DFT results

When Ta3Cr5 (space group Cmmm) (uniaxial [010] strain of -1.5%) is calculated with r2SCAN, the density of states N(E) averaged over approximately EF ± 0.2 eV is 0.698 states/eV per atom, the E_strained − E_unstrained is 1.838 meV atom⁻¹ and the tension-positive uniaxial stress is -2.666 GPa.
When MnCuZn6 (space group P4/mmm) ((001) biaxial strain, ε = +1%) is calculated with PBEsol, the density of states N(E) averaged over approximately EF ± 0.2 eV is 0.338 states/eV per atom, the spin polarisation in the vicinity of the Fermi level is -23.12 %, the largest on-site spin moment is 2.981 μB, the E_strained − E_unstrained is 0.820 meV atom⁻¹ and the direction-averaged in-plane stress σip (positive for tension) is 0.908 GPa.
We ran PBEsol on Hf3GeN (space group Cmcm) (+0.8% biaxial strain in the (100) plane) and found that its density of states N(E) averaged over approximately EF ± 0.2 eV is 0.380 states/eV per atom, its E_strained − E_unstrained is 1.506 meV atom⁻¹ and its direction-averaged in-plane stress σip (positive for tension) is 2.158 GPa.
We ran MS0 on CrS (chromium(II) sulfide) (space group P6_3/mmc) (remark: not the ground state; doubtful) and found that its density of states N(E) averaged over approximately EF ± 0.2 eV is 0.520 states/eV per atom.
When BaMn2Pb2 (space group I4/mmm) is calculated with vdW-DF-cx, the density of states N(E) averaged over approximately EF ± 0.2 eV is 0.409 states/eV per atom and the largest on-site spin moment is 3.622 μB.
We ran SCAN on Fe2Co3Ge (space group P-3m1) and found that its density of states N(E) averaged over approximately EF ± 0.2 eV is 0.270 states/eV per atom, its spin polarisation in the vicinity of the Fermi level is 12.30 % and its largest on-site spin moment is 3.068 μB.
We ran PBEsol on Zr4AsSe5 (space group C2/m) ((001) biaxial strain, ε = +1.2%) and found that its density of states N(E) averaged over approximately EF ± 0.2 eV is 0.414 states/eV per atom, its E_strained − E_unstrained is 3.006 meV atom⁻¹ and its direction-averaged in-plane stress σip (positive for tension) is 1.705 GPa.
We ran WC on Cu4InSn2Sb (space group I4/mmm) and found that its density of states N(E) averaged over approximately EF ± 0.2 eV is 0.442 states/eV per atom.
We ran r²SCAN+rVV10 on Ni5TiS2 (space group I4/mmm) and found that its density of states N(E) averaged over approximately EF ± 0.2 eV is 0.584 states/eV per atom.
When TiAl3-type Pd3In (space group I4/mmm) (-1% biaxial strain in the (001) plane) is calculated with MS-B86bl, the density of states N(E) averaged over approximately EF ± 0.2 eV is 0.506 states/eV per atom, the Fermi-surface average of vF is 5.344 10⁵ m/s, the E_strained − E_unstrained is 1.292 meV atom⁻¹ and the direction-averaged in-plane stress σip (positive for tension) is -1.197 GPa.
We ran r2SCAN on MgHf2B6 (space group P6/mmm) and found that its density of states N(E) averaged over approximately EF ± 0.2 eV is 0.154 states/eV per atom.
When Ag2InGa4 (space group C2/m) is calculated with optB88-vdW, the density of states N(E) averaged over approximately EF ± 0.2 eV is 0.331 states/eV per atom.
When TiMoN2 (space group P6_3/mmc) (shear strain of +1.5% between the [1-100] and [0001] directions) is calculated with r2SCAN, the density of states N(E) averaged over approximately EF ± 0.2 eV is 0.425 states/eV per atom, the E_strained − E_unstrained is 1.539 meV atom⁻¹ and the shear stress σs is 3.310 GPa.
When ZrTaSe2Te2 (space group P-3m1) (at a pressure of 2 GPa) is calculated with r²SCAN+rVV10+SOC, the density of states N(E) averaged over approximately EF ± 0.2 eV is 0.461 states/eV per atom.
When rock-salt cadmium selenide (uniaxial [001] strain of -0.75%) is calculated with r2SCAN, the density of states N(E) averaged over approximately EF ± 0.2 eV is 0.172 states/eV per atom, the Fermi-surface average of vF is 3.139 10⁵ m/s, the E_strained − E_unstrained is 0.483 meV atom⁻¹ and the tension-positive uniaxial stress is -0.744 GPa.
When TiMoSi2C4 (space group P3m1) is calculated with mBEEF, the density of states N(E) averaged over approximately EF ± 0.2 eV is 0.208 states/eV per atom.
When β-tungsten (uniaxial [110] strain of -1%) is calculated with PBEsol (remark: doubtful), the density of states N(E) averaged over approximately EF ± 0.2 eV is 0.364 states/eV per atom.
When Ti5In (space group Cmmm) (+1.5% strain along the [010] axis, no transverse cell relaxation) is calculated with AM05, the density of states N(E) averaged over approximately EF ± 0.2 eV is 1.396 states/eV per atom.
When Hf2MnIn (space group P4/mmm) is calculated with r2SCAN, the density of states N(E) averaged over approximately EF ± 0.2 eV is 0.318 states/eV per atom, the Fermi-surface average of vF is 3.355 10⁵ m/s, the polycrystalline shear modulus in the Voigt-Reuss-Hill approximation is 59.36 GPa, the aggregate Young's modulus Y (VRH) is 155.1 GPa, the elastic stiffness c11 is 243.3 GPa and the elastic stiffness c12 is 70.06 GPa.
We ran BEEF-vdW on TiNi2Al (space group P4/mmm) and found that its density of states N(E) averaged over approximately EF ± 0.2 eV is 0.922 states/eV per atom and its Fermi-surface average of vF is 3.017 10⁵ m/s.
When BaMn2Si2 (space group I4/mmm) is calculated with HSE06 (remark: doubtful: it relaxed to a cell whose proportions differ from the given one's by over 8%), the density of states N(E) averaged over approximately EF ± 0.2 eV is 0.108 states/eV per atom and the largest on-site spin moment is 4.368 μB.
When BiTe (bismuth monotelluride) (space group Fm-3m) (+1.5% biaxial strain in (001), no Poisson relaxation) is calculated with r²SCAN+D3(BJ), the density of states N(E) averaged over approximately EF ± 0.2 eV is 0.783 states/eV per atom, the Fermi-surface average of vF is 11.82 10⁵ m/s, the E_strained − E_unstrained is 6.677 meV atom⁻¹ and the direction-averaged in-plane stress σip (positive for tension) is 1.914 GPa.
We ran HSE06 on TiW2Al5 (space group P4/mmm) and found that its density of states N(E) averaged over approximately EF ± 0.2 eV is 0.324 states/eV per atom.
We ran HSE06 on VRuPdSi3 (space group Pmm2) and found that its density of states N(E) averaged over approximately EF ± 0.2 eV is 0.345 states/eV per atom.
When Cu7In (space group Fm-3m) is calculated with MS1, the density of states N(E) averaged over approximately EF ± 0.2 eV is 0.239 states/eV per atom.
We ran r2SCAN on Ca2Ag2GaSn3 (space group Cm) (at a pressure of 0.5 GPa) and found that its density of states N(E) averaged over approximately EF ± 0.2 eV is 0.374 states/eV per atom.
We ran PBEsol on Ta2NbGe2 (space group P4/mbm) and found that its density of states N(E) averaged over approximately EF ± 0.2 eV is 0.599 states/eV per atom, its polycrystalline shear modulus in the Voigt-Reuss-Hill approximation is 100.3 GPa, its aggregate Young's modulus Y (VRH) is 257.9 GPa, its elastic stiffness c11 is 305.9 GPa, its elastic stiffness c12 is 153.9 GPa and its elastic stiffness c13 is 147.7 GPa.
We ran SOGGA on Hf2Ti2Si3 (space group C2/m) and found that its density of states N(E) averaged over approximately EF ± 0.2 eV is 0.619 states/eV per atom.
When K2TiN2 (space group P-3m1) ((0001) biaxial strain, ε = -1.2%) is calculated with rev-vdW-DF2, the density of states N(E) averaged over approximately EF ± 0.2 eV is 0.443 states/eV per atom, the E_strained − E_unstrained is 2.893 meV atom⁻¹ and the direction-averaged in-plane stress σip (positive for tension) is -2.262 GPa.
When UFeS3 (space group Cmcm) is calculated with LDA, the density of states N(E) averaged over approximately EF ± 0.2 eV is 1.345 states/eV per atom, the spin polarisation in the vicinity of the Fermi level is 84.85 % and the largest on-site spin moment is 1.554 μB.
When HfCuIr2Co2Al2 (space group P-4m2) ((001) biaxial strain, ε = -1.5%) is calculated with r2SCAN, the density of states N(E) averaged over approximately EF ± 0.2 eV is 0.376 states/eV per atom, the E_strained − E_unstrained is 5.027 meV atom⁻¹ and the direction-averaged in-plane stress σip (positive for tension) is -3.632 GPa.
We ran HSE06 on NbCoNiAl (space group F-43m) (-1.5% biaxial strain in the (001) plane) and found that its density of states N(E) averaged over approximately EF ± 0.2 eV is 0.332 states/eV per atom, its spin polarisation in the vicinity of the Fermi level is -13.26 % and its largest on-site spin moment is 1.660 μB.